* LaPb [No. 123], without spin polarization: r2SCAN calculated E<sub>g</sub> 0.00 eV
* SrTiSiO<sub>5</sub> [No. 15]: r2SCAN average volume per atom 12.2 Å^3/atom
* LiAs [No. 14]: r2SCAN total (electronic + ionic) dielectric constant 20.2
* ordered Mg<sub>1.5</sub>Cd<sub>1.5</sub>Ag<sub>6</sub>Al [No. 155]: r2SCAN, from the optical spectrum plasma frequency ω<sub>p</sub> of the free electrons 4.26 eV